When the complex formed by an interstitial H atom and a Ga monovacancy in gallium(III) nitride (GaN) (charge 0, spin 1, about Cs symmetry, nucleus: Ga with 4 N at 1.93 to 1.95 Å, 1.93 Å from the atom with the most spin, mean of 2 alike, the higher in isotropic coupling's size of 2 such) is calculated with r2SCAN on HSE06 geometries, the nuclear quadrupole coupling constant (NQCC) of gallium-69 is 10.6 MHz and the spin density integrated over the atom's Voronoi cell is -0.006 electrons.
When Re at the Ga position in indium gallium zinc oxide (InGaZnO4) (space group P2/m) (Ga and Zn ordered in rows, charge +3, spin 1/2, about Cs symmetry, nucleus: Ga with 4 O at 1.84 to 1.93 Å, 3.29 Å from the atom with the most spin) is calculated with r2SCAN on HSE06 geometries, the nuclear quadrupole coupling constant (NQCC) of gallium-69 is 15.2 MHz and the spin density integrated over the atom's Voronoi cell is 0.010 electrons.
We ran r2SCAN on HSE06 geometries on P on O's site in beta-Ga2O3 (space group C2/m) (charge +2, spin 1/2, on the O site with 3 Ga at a mean 1.91 Å, about C1 symmetry, nucleus: Ga with 3 O at 1.80 to 1.85 Å and 1 P at 2.24 Å, 2.24 Å from the atom with the most spin) (remark: this charge is never the stable one) and found that its nuclear quadrupole coupling constant (NQCC) of gallium-69 is 16.0 MHz and its spin density integrated over the atom's Voronoi cell is 0.007 electrons.